Computed values

tetragonal Au$_2$FePd$_2$ (I4/mmm) by r²SCAN => theoretical band gap 0.00 eV